r²SCAN+rVV10 gives the (001) facet of monoclinic RbCa₂Cl₅ in No. 12 an ionization potential of 6.87 eV.
HSE06 hybrid DFT predicts that BaAl2ThO6 in P-1 has a calculated minimum direct energy gap of 5.64 eV.
r2SCAN meta-GGA gives the (100) facet of cubic Sc₃₂RuBi₁₅Sb₁₆ in No. 221 (remark: on the Sc8RuBi6Sb side of (100)) a DFT-r2SCAN reaction barrier for N₂ dissociation starting from the free molecule and clean surface of 0.00 eV.
r2SCAN meta-GGA gives TiTa2O7 in Ima2 a ρ of 7.50 g/cc, an E_hull (compound itself excluded from the hull) of 37 meV per atom and a cohesive energy of 7.17 eV/atom.
r2SCAN meta-GGA gives PdBi3 in C2/c a bulk modulus B_0 of 65 GPa.
r2SCAN meta-GGA gives the (021) facet of monoclinic Sr₁₅Cu(O₂)₁₆ in No. 12 (remark: perhaps lowered by a distortion) a surface energy per unit area of 0.60 J m-2.
r²SCAN+rVV10 predicts that triclinic Rb₃LiHf₁₁Te₂₄ in No. 2 has a ρ of 6.63 g/cc and a cohesive energy of 4.56 eV/atom.
r2SCAN meta-GGA predicts that tetragonal LaTmO₂Te in No. 107 has an atomic volume of 20.3 A^3/atom.